| compound | case | functional | ⟨d(Si–O)⟩ over 3 O neighbors of the defect Si [Å] |
|---|---|---|---|
| m-hafnium dioxide | Si-Sc pair (Si_Hf–Sc_Hf), charge -2, C1 symmetry | RPBE at r2SCAN's lattice | 1.692 |